DFT results

Calculations on the etch step (*Si)3Si(OH) + HCl(g) → (*Si)3SiCl + H2O(g) (HCl replacing OH) on Si(111) surface with each topmost Si atom capped by a single OH (1.15 nm² cell) with HSE06-D3(BJ)//r2SCAN+rVV10 (remark: r2SCAN+rVV10 missed its lab check on barriers; a higher saddle may lie on the way; a lower path may exist; the saddle covers only a later part of the step; the saddle covers only part of the step) yield a transition-state energy relative to the adsorbed products of 0.52 eV.